When an In atom (with a share of the trapped electrons; neighbours O at 2.08, 2.20, 2.25 and 2.32 Å; nearest metal In at 2.74 Å; 4.47 Å from the defect) at interstitial H (charge -1; as a hydroxyl; nearest metals Zn at 2.5 Å, In at 2.7 Å, In at 2.7 Å, Zn at 3.1 Å and In at 3.3 Å) in low-density a-InGaZnO4 model with ρ = 5.24 g·cm⁻³ is calculated with HSE06 on r²SCAN geometries (remark: such values missed their lab check, which had only other elements; a learned potential made the glass; it may ionize in a larger cell; metals trap two of the electrons, and in HSE06 such forms are almost never as stable as charge +1; includes a lasting rearrangement of the glass), the ¹¹⁵In quadrupolar coupling constant C_Q is -386 MHz and the η (EFG) is 0.61.